| Compound | Space group | Functional | Remark | Bulk over shear modulus | Longitudinal sound speed [km/s] | Transverse sound speed [km/s] | Mean sound speed [km/s] | Debye temperature [K] | Minimum lattice thermal conductivity [W/(m K)] |
|---|---|---|---|---|---|---|---|---|---|
| LaCdTl | #194 | r2SCAN | metallic, and in good metals electrons carry most of the heat | 1.61 | 3.31 | 1.93 | 2.14 | 209 | 0.43 |